{"compound": "Co3Ni intermetallic", "space_group": "P-6m2", "method": "GGA-PBEsol", "magnetic moment per atom [μB/atom]": 1.36}